Calculated properties

Formula; Space group; System; Method; Lowest zone-center optical phonon frequency (negative if imaginary) [cm-1]
TaSiCSn; Pmm2; -; PET-OMat-S (machine-learned potential); 66.17
PbSnHfTiO6; F-43m, no. 216; -; MACE-MPA-0 (machine-learned potential); -168.0
Cd2STe; P3m1, no. 156; -; LDA; 31.10
Cd2SeTe; P3m1; +3% biaxial strain in the (0001) plane; r²SCAN; 32.62